C8H20Cl4CuN2O4 in P2_1/c, no. 14
functional: HSE06 hybrid DFT
calculated energy gap: 2.85 eV

C10H16Cl2N2O4 in P2_1/c, no. 14
functional: HSE06 hybrid DFT
calculated energy gap: 2.52 eV

RuAg2TlCl8 in P2/m, no. 10
functional: HSE06 hybrid DFT
calculated energy gap: 1.18 eV

IrS2H in P2_1/m, no. 11
functional: HSE06 hybrid DFT
calculated energy gap: 2.32 eV

AuIrTi in C2/m, no. 12
functional: r2SCAN meta-GGA
calculated energy gap: 0.00 eV

Rb3TlI4 in I4/mmm
functional: HSE06 hybrid DFT
calculated energy gap: 3.81 eV

ThCsBS4 in P2_1/m, no. 11
functional: HSE06 hybrid DFT
calculated energy gap: 3.29 eV

Ce2O2Se in P-3m1, no. 164
functional: r2SCAN meta-GGA
calculated energy gap: 0.52 eV